DFT results

compound	space group	case	theory	result
YSi3	Cmcm	-	r2SCAN	ħω_p (intraband, unscreened) 5.12 eV; smallest principal Drude plasma energy ħω_p 2.74 eV; lowest-energy plasmon 16.38 eV; localised surface plasmon Q factor (−ε1/ε2) for 633 nm light 0.26; solar absorptance αs (opaque) 39 %; visible light transmittance of a 10 nm film 25 %
RuTlNaF6	No. 149	99Ru nuclear gamma resonance (NGR) spectrum	r2SCAN	Ru IS vs. Ru metal -0.34 mm/s; signed quadrupole coupling constant (QCC) of Ru 1.95 mm/s; electric field gradient (EFG) Vzz at ruthenium nuclei 25.1 ×10²¹ V/m²; ηQ(Ru) 0.08